Compound; Space group; Case; Theory; Remark; Result
AuSn3Sb2; I4/mmm; neutral Au vacancy, 30-atom cell; HISS; -; DOS within ~0.4 eV of E_F 0.409 states/eV per atom
Nb3Ru4Al; P4/mmm; V_Nb^{0} (14-fold site), 32-atom supercell; DFT (PBEsol); -; DOS within ~0.4 eV of E_F 0.628 states/eV per atom
MoWCo4Ni2; Cmmm; -; rev-vdW-DF2; -; DOS within ~0.4 eV of E_F 1.198 states/eV per atom
La12In3Al; P4/mmm; neutral In vacancy (site 2 of 2), 32-atom cell; DFT (PBEsol); -; DOS within ~0.4 eV of E_F 1.310 states/eV per atom
HfZr4NbN6; P3m1; -; HSE03; -; DOS within ~0.4 eV of E_F 0.295 states/eV per atom
Ti4As3; I-43d; Ti_As^{0}, 28-atom supercell; DFT-LDA; -; DOS within ~0.4 eV of E_F 0.843 states/eV per atom
CoAuSn2; P-3m1; -; r2SCAN meta-GGA; -; DOS within ~0.4 eV of E_F 0.546 states/eV per atom
Mg3ZrIr4; P4/mmm; neutral Zr vacancy, 32-atom cell; OFR2; -; DOS within ~0.4 eV of E_F 0.564 states/eV per atom
La3ZnN; R-3c; O_N, 1 out of 6; SG4; -; DOS within ~0.4 eV of E_F 0.731 states/eV per atom
HfPt3Se5Te3; P3m1; -; r2SCAN+D3(BJ); -; DOS within ~0.4 eV of E_F 0.280 states/eV per atom
W3ReS7Se; P3m1; -; rVV10; -; DOS within ~0.4 eV of E_F 0.220 states/eV per atom
Pt3S2Se2Te2; P3m1; N_S (site 2 of 2), 1 out of 8; DFT-LDA; -; DOS within ~0.4 eV of E_F 0.312 states/eV per atom
VRuFePt; Pmmm; Fe_Ru^{0}, 32-atom supercell; r2SCAN+rVV10; doubtful; "DOS within ~0.4 eV of E_F 0.705 states/eV per atom; spin polarization near E_F -51.32 %; total magnetic moment per cell 20.63 Bohr magnetons; largest on-site spin moment 3.113 Bohr magnetons"
MoRu5; P-6m2; -; DFT (PBEsol); -; DOS within ~0.4 eV of E_F 0.910 states/eV per atom
Ca3Ni7Zn2; C2/m; Cu_Zn, 1 out of 6; r2SCAN meta-GGA; -; DOS within ~0.4 eV of E_F 0.736 states/eV per atom
Mg2VRh5B2; P4/mbm; Ti substituting for V, 1 in 4; HSE03; -; "DOS within ~0.4 eV of E_F 0.228 states/eV per atom; spin polarization near E_F 9.02 %; largest on-site spin moment 1.335 Bohr magnetons"
Ba3Pt3Ga; P-1; Sr_Ba (next to 2 Ga and 6 Pt), 1 out of 12; HSE06 hybrid DFT; -; DOS within ~0.4 eV of E_F 0.376 states/eV per atom
Nb4AuSiC2; P-6m2; P_C, 1 out of 8; DFT (PBEsol); -; DOS within ~0.4 eV of E_F 0.514 states/eV per atom
hexagonal NbB2; -; -; r2SCAN+D3(BJ); -; DOS within ~0.4 eV of E_F 0.323 states/eV per atom
Sr2Pt3AuGa4; C222; Si substituting for Ga (site 2 of 3), 1 in 12; r2SCAN meta-GGA; -; DOS within ~0.4 eV of E_F 0.464 states/eV per atom
HfZrIrCo; F-43m; -; r2SCAN+rVV10; not the ground state; "DOS within ~0.4 eV of E_F 0.510 states/eV per atom; spin polarization near E_F 36.57 %; largest on-site spin moment 1.700 Bohr magnetons"
Mg2MnNi3; P6_3/mmc; -; DFT (PBEsol); -; "DOS within ~0.4 eV of E_F 0.684 states/eV per atom; spin polarization near E_F 15.37 %; largest on-site spin moment 2.942 Bohr magnetons"
Ba2CaMg3; P4/mmm; -; HSE06 hybrid DFT; -; DOS within ~0.4 eV of E_F 0.797 states/eV per atom
Cu4Al3; R-3; -; HISS; -; DOS within ~0.4 eV of E_F 0.123 states/eV per atom